According to r²SCAN, HfZrAg6 (Pmm2) has an imaginary dielectric function ε_2 (interband only) at 0.5 eV of 48, an imaginary dielectric function ε_2 (interband only) at 0.75 eV of 36, an imaginary dielectric function ε_2 (interband only) at 1 eV of 30, an imaginary dielectric function ε_2 (interband only) at 1.25 eV of 22, an imaginary dielectric function ε_2 (interband only) at 1.5 eV of 20 and an imaginary dielectric function ε_2 (interband only) at 2 eV of 18. According to r²SCAN, cubic LaH₂ has a CIELAB lightness L* of 67, an a* of -4, a b* coordinate in CIELAB colour space of 48 and a CIELAB chroma C* of 48. According to r²SCAN, Ce3NiPt2InSn2 (Amm2) has a mean Bader charge on cerium atoms of 1.47 e, a mean Bader charge on nickel atoms of -0.69 e, a mean Bader charge on platinum atoms of -1.57 e, a mean Bader charge on indium atoms of -0.07 e and a mean Bader charge on tin atoms of -0.26 e. According to r²SCAN, Pd1 Pt3 W2 (Pmm2, #25) has a stiffness matrix element C44 of 189 GPa, a stiffness matrix element C55 of 90.3 GPa and a stiffness matrix element C66 of 172 GPa.